First-principles data

[GGA-PBEsol] IrCa3C4 (C2/m): E_f = -0.16 eV per atom
[r2SCAN+D3(BJ)+SOC] InVO4 (indium vanadate) (Pnc2), at the lattice parameters of InNbO4: calculated direct band gap = 2.390 eV
[vdW-DF3-opt1] AlGa2P2As (Cm) (remark: doubtful: it includes the strain energy of another functional's geometry): E_f = -0.44 eV per atom
[BLYP] CoGe2 (cobalt digermanide) (Fm-3m): calculated band gap = 0.00 eV [experimental value: CoGe2 (phase not stated): band gap = 0 eV (metallic, no gap)]
[OFR2] MgCu2GeSe4 (I-42m) (remark: doubtful: the gap is so narrow that the bands may be inverted): mh* (harmonic average over directions) = 0.170 mₑ
[LDA (VWN)] MoNbV2C3 (R3m): calculated band gap = 0.00 eV
[r2SCAN+rVV10] WZrS2Se2 (P3m1), +1.6% biaxial strain in the (0001) plane, other dimensions held (remark: without LO-TO splitting): top zone-centre optical mode = 381 cm⁻¹
[GGA-PBEsol] WMo3Ti2C3 (P3m1): N(E) within ~0.2 eV of EF = 0.507 states/eV per atom, modulus of rigidity (Hill average) = 131.7 GPa, E_VRH = 336.8 GPa, elastic stiffness constant C11 = 477.1 GPa, elastic stiffness constant C12 = 126.9 GPa, elastic stiffness constant C13 = 153.7 GPa
[GGA-PBEsol] AlGa2Tl2Sb5 (R3m): lowest optical phonon frequency at Γ (imaginary shown as negative) = 19.88 cm⁻¹
[r²SCAN] LaCoP (I41md), +1.6% biaxial strain in the (001) plane, other dimensions held: N(E) within ~0.2 eV of EF = 1.039 states/eV per atom, E(ε) − E(0) = 7.637 meV per atom, mean in-plane normal stress in the tension-positive convention = 3.865 GPa
[r2SCAN+D3(BJ)-ATM] SnH4 (stannane) (C2/c), under an applied pressure of 1 GPa: calculated band gap = 4.76 eV
[GGA-PBEsol] Pd3Sr2Ge (R-3m): elastic stiffness constant C33 = 151.4 GPa, elastic stiffness constant C44 = 13.92 GPa, direction-averaged Drude plasma frequency = 4.385 eV, basal-plane Drude plasma energy ħω_p = 3.584 eV, intraband plasma frequency ωp (E ∥ c) = 5.656 eV, orientation-averaged ρλ product = 15.44 10⁻¹⁶ Ω m²